DFT results

1. PdPtAuCu2 (Cm): GGA-PBEsol heat of formation -0.07 eV per atom
2. RbYSTe (R3m): LAK heat of formation -1.84 eV per atom
3. CaSbNO2 (Ima2): mBEEF heat of formation -1.50 eV per atom
4. Y₄BiAsO₄ (Cmmm, #65): DFT-LDA heat of formation -3.00 eV per atom